[effective-mass theory with HSE06 parameters and dopant level] magnesium-doped GaP (dopant concentration 4×10¹⁶/cm³, strain −0.4%): binding energy (BE) = 46.7 meV, √⟨r²⟩ = 2.46 nm
[VASP (r2SCAN)] Ge-doped GaAs (1.1×10¹⁵ cm⁻³) under +0.27% strain: binding energy (BE) = 28.6 meV, √⟨r²⟩ = 3.51 nm, impurity freeze-out temperature = 60.8 K